bare rutile-phase SnO2(110) slab, ligand transfer O* + Htfac → O-H* + tfac* (tfac = trifluoroacetylacetonate), which hands tfac to a top Sn atom (originally bonded to 5 O), 1.29 nm² slab cell / r²SCAN+rVV10 (remark: not checked against measurements; a higher saddle may lie on the way; no saddle was found; sensitive to the slab's thickness; the barrier from the intact adsorbed state is unknown) / activation barrier (from the start of the path): 0.00 eV
F-terminated α-Al2O3(0001) (10.2 F/nm²), ligand transfer F* + SiCl(CH3)3 → Cl* + SiF(CH3)3, which hands Cl to a top Al atom (originally bonded to 2 O and 2 F), 1.37 nm² slab cell / HSE06-D3(BJ)//r²SCAN+rVV10 (remark: r2SCAN+rVV10 missed its lab check on barriers; the starting site has a lower form) / activation barrier (from the adsorbed state): 0.51 eV / transition-state energy (relative to the separated reactants): -0.36 eV / reverse barrier (from the adsorbed products): 0.74 eV
hydroxylated α-cristobalite SiO2(101) (single silanols, 4.9 OH/nm²), reaction Y-O-H* + LaCp3 → Y-O-La(C5H5)2* + CpH (next cycle's ligand exchange; following O-H* + YCp3 → O-Y(C5H5)2* + CpH and then O-Y(C5H5)2* + H2O → O-Y(C5H5)(OH)* + CpH and then O-Y(C5H5)(OH)* + H2O → O-Y(OH)2* + CpH; the grafted Y is bonded to three O and one OH of the surface), A_cell = 1.63 nm² / RPBE//r²SCAN+rVV10 (remark: r2SCAN+rVV10 missed its lab check on barriers; a surface group had already gained or lost an atom, unlike in the equation; the starting fragment isn't quite the equation's) / activation barrier (from the adsorbed state): 0.98 eV / transition-state energy (relative to the separated reactants): 0.53 eV / reverse barrier (from the adsorbed products): 0.31 eV / overall barrier (largest rise from any state to a later one, desorption included): 0.98 eV
otherwise H-passivated Ge(110) surface, reaction In(CH3)3(g) → In(CH3)2* + CH3* (dissociative adsorption) at two bonded surface atoms (bare Ge and bare Ge), in-plane supercell area 1.36 nm² / rev-vdW-DF2//r²SCAN+rVV10 (remark: r2SCAN+rVV10 missed its lab check on barriers) / activation barrier (from the adsorbed state): 0.17 eV / transition-state energy (relative to the separated reactants): -0.40 eV / reverse barrier: 1.68 eV / overall barrier (largest rise from any state to a later one): 0.17 eV